Cs2K2NaReO6 (space group C2/m)
functional: r2SCAN shifted to the HSE06 gap
refractive index at 589 nm for light polarized along b: 2.02
refractive index at 589 nm nearly normal to the bc plane: 2.03
refractive index at 589 nm at 5° to the c axis: 2.08

Ac2BiLiO6 (space group P2_1/c)
functional: r2SCAN shifted to the HSE06 gap
refractive index at 589 nm at 17° to the c axis: 2.11
refractive index at 589 nm for light polarized along b: 2.12
index of refraction at 589 nm along a principal axis tilted 18° from a: 2.14